Simulation summary

| Crystal | Space group | Theory | Result |
|---|---|---|---|
| Ir3Co4 | Immm | r2SCAN | density of states N(E) averaged over approximately E_F ± 0.2 eV 1.121 states/eV per atom; spin polarization P close to the Fermi level -40.51 %; largest local magnetic moment (spin contribution) 2.051 Bohr magnetons |
| Cr-Pt-Cu compound Cr2PtCu | P4/mmm, tetragonal | r2SCAN | E_form -0.10 eV atom⁻¹ |